1. zinc-blende GaAs in F-43m, interstitial O, charge 0, C1 symmetry: PBEsol at r2SCAN's lattice d(O–As) at the defect (64-atom host supercell, 1 k-point) 1.782 Å